{"compound": "Ti-Ga compound TiGa₇", "space_group": "Fm3̄m", "system": "in the TiAl₇ lattice", "method": "SevenNet-l3i5 (machine-learned potential)", "bulk modulus [GPa]": 96}